DFT results

According to r²SCAN+SOC, C3 Si1 Ta8 (space group P-3m1) has an atomic volume of 14.8 Å3/atom.